Calculated properties

| crystal | space group | method | remark | bulk modulus [GPa] |
|---|---|---|---|---|
| KRhSe2 | P-3m1 | PET-MAD-S 1.6 (machine-learned potential) | - | 59 |
| Sr3Au2Sn2Pb2 | Cm | GGA-PBEsol | - | 46 |
| MnCu2Zn6 | C2/m | r²SCAN | not the ground state | 108 |
| NaBeP | P4/nmm | GGA-PBEsol | - | 53 |
| Ru5Pt | P-6m2 | GGA-PBEsol | - | 333 |
| BaCu2Si | C2/m | SevenNet-l3i5 (machine-learned potential) | - | 59 |
| Ti3Si4C7 | R3m | GGA-PBEsol | - | 195 |
| Lu6In2O | Fm-3m | MACE-MPA-0 (machine-learned potential) | - | 58 |
| BaCa2Mg | P4/mmm | GGA-PBEsol | - | 16 |
| CaZnIn | P-62m | MACE-MPA-0 (machine-learned potential) | - | 36 |
| Hf2TiNi2 | Immm | PET-OMat-S (machine-learned potential) | - | 134 |
| Hf2Mn3Ge | P63/mmc | SevenNet-0 (machine-learned potential) | doubtful: the cell is unstable against strain in DFT | 143 |
| ZrVO4 | C2/m | GGA-PBEsol | - | 146 |
| NbOBrI2 | C2 | rVV10 | - | 21 |
| Ni6CuAl5 | Immm | MACE-MPA-0 (machine-learned potential) | - | 164 |
| SrScSb | P4/nmm | PET-OMat-S (machine-learned potential) | - | 38 |
| Pb3Sn3S2Se4 | P-3m1 | PET-OMAD-S (machine-learned potential) | - | 52 |
| Cu8Li3Zn3 | C2/m | PET-MAD-S 1.6 (machine-learned potential) | - | 96 |
| Sc5Bi4Te | I4/m | PET-MAD-S 1.6 (machine-learned potential) | - | 59 |
| Rb3TaS2Se2 | Fmm2 | r²SCAN | - | 16 |
| MgHgZn2Te4 | I-4 | r²SCAN | - | 44 |
| CaRuBN | P4/nmm | PET-OMAD-S (machine-learned potential) | - | 156 |
| TiNi5 | Cmmm | SevenNet-0 (machine-learned potential) | - | 208 |
| Ni6CoPt | P-6m2 | GGA-PBEsol | - | 236 |